Sc2Ru6B in Fm-3m; DFT-HSE06 (remark: doubtful: it includes the strain energy of another functional's geometry); E_form: -0.33 eV/atom
Sc4Zr2Al2SiC in I4/mmm, -2.4% uniaxial strain along [100]; DFT-PBEsol; V/N: 20.3 A^3/atom
1T-tantalum disulfide in P-3m1, No. 164, +2% strain along [11-20], no Poisson relaxation; HSE06+D3(BJ); computed energy gap: 0.00 eV
intermetallic RhGa2 in P4/mmm, No. 123, fixed CoGa2 cell; DFT-PBEsol; DOS within ~0.2 eV of EF: 0.394 states/eV per atom; average band velocity magnitude at EF: 8.046 10⁵ m/s